Calculated properties

[r2SCAN] orthorhombic RhCaSrP (space group Amm2): Rh–P nearest-neighbor distance = 2.36 angstrom, Ca–P nearest-neighbor distance = 2.86 angstrom, Sr–Rh nearest-neighbor distance = 2.93 angstrom